Calculated properties

| formula | space group | case | functional | remark | surface formation energy [J/m2] |
|---|---|---|---|---|---|
| löllingite (iron diarsenide) | - | (100) surface, 15.8 Å thick film | MACE-MPA-0 (machine-learned potential) | - | 1.81 |
| Lu2PBi | R-3m | (11-20) surface, 4.0 Å film | PBEsol | - | 1.02 |
| Sr₂SeS | P4/mmm, no. 123 | (110) surface, 9.3 Å thick film | LDA | doubtful: it includes the strain energy of another functional's geometry | 0.56 |
| lithium gallium disulfide | Pna2₁, no. 33 | (100) surface, 9.8 Å thick film | PET-OMat-S (machine-learned potential) | - | 0.45 |
| SiS2 | Pa-3 | (001) surface, 5.7 Å film | PBEsol | doubtful: the cells may differ in a second way, such as a distortion that only some of them made, so their differences needn't come from the stated change | -0.37 |
| ZrTi2N3 | P-3m1 | (10-10) surface, 5.4 Å film | PBE | - | 2.56 |
| GeSc2Se2Te2 | Imm2 | (010) surface, 8.7 Å film | PW91 | doubtful: it includes the strain energy of another functional's geometry | 0.25 |
| TaAlCSi | R3m, no. 160 | (112̄0) surface, 7.6 Å thick film | PBEsol | - | 2.10 |
| Ba₂PCl | R3̄m, no. 166 | (112̄0) surface, 4.6 Å thick film | PBE | doubtful: it includes the strain energy of another functional's geometry | 0.53 |
| Li-Mg-Pb compound Li₂MgPb | P6₃/mmc, no. 194 | (0001) surface, 17.3 Å thick film | PBE | doubtful: it includes the strain energy of another functional's geometry | 0.27 |
| wurtzite cadmium(II) telluride | - | (101̄0) surface, 11.9 Å thick film | LDA | doubtful: it includes the strain energy of another functional's geometry | 0.31 |
| MgSnN2 | R3m | (11-20) surface, 6.8 Å film | PBE+rVV10L | doubtful: it includes the strain energy of another functional's geometry | 1.50 |
| ytterbium silicide YbSi | Cmcm, no. 63 | (001) surface, 7.7 Å thick film | PET-OMat-S (machine-learned potential) | - | 1.25 |
| chalcopyrite zinc germanium diphosphide | I4̄2d, no. 122 | (110) surface, 3.8 Å thick film | PBEsol | - | 0.72 |
| orthorhombic disilver sulfate | - | (010) surface, 11.3 Å thick film | LDA | doubtful: it includes the strain energy of another functional's geometry | 0.63 |
| tantalum niobium nitride TaNbN₂ | P6̄m2, no. 187 | (112̄0) surface, 6.0 Å thick film | PBE | - | 2.45 |